Calculated properties

Mg2Ni9Sr (R-3m); r2SCAN meta-GGA; resistivity times mean free path along worst axis: 17.6 ×10⁻¹⁶ Ω m²; spin polarisation of current: 29 %
CaCu5In (R-3m); r2SCAN meta-GGA; resistivity times mean free path along worst axis: 17.6 ×10⁻¹⁶ Ω m²
As3BaCuHf (Cmcm); r2SCAN meta-GGA; resistivity times mean free path along worst axis: 209 ×10⁻¹⁶ Ω m²
Bi2La4SbSe (P2/m); r2SCAN+rVV10; resistivity times mean free path along worst axis: 34.1 ×10⁻¹⁶ Ω m²
Ag6AsF12 (R-3); r2SCAN meta-GGA; resistivity times mean free path along worst axis: 345 ×10⁻¹⁶ Ω m²; spin polarisation of current: -99 %
MgRhGa4 (Pmma); r2SCAN meta-GGA; resistivity times mean free path along worst axis: 28.3 ×10⁻¹⁶ Ω m²
Ag3CaIn2 (P63/mmc); r2SCAN meta-GGA; resistivity times mean free path along worst axis: 14.0 ×10⁻¹⁶ Ω m²
Ca2GaNSr (P4/mmm); r2SCAN+rVV10; resistivity times mean free path along worst axis: 32.9 ×10⁻¹⁶ Ω m²
Sr4PdAg (C2/c); r2SCAN meta-GGA; resistivity times mean free path along worst axis: 41.9 ×10⁻¹⁶ Ω m²
Al3InSr2Zn4 (P-4m2); r2SCAN meta-GGA; resistivity times mean free path along worst axis: 15.2 ×10⁻¹⁶ Ω m²
Fe2Ni2Pd2Pt (C2/m); r2SCAN meta-GGA; resistivity times mean free path along worst axis: 14.0 ×10⁻¹⁶ Ω m²; spin polarisation of current: 69 %
Au6ScZn5 (Cmmm); r2SCAN meta-GGA; resistivity times mean free path along worst axis: 15.1 ×10⁻¹⁶ Ω m²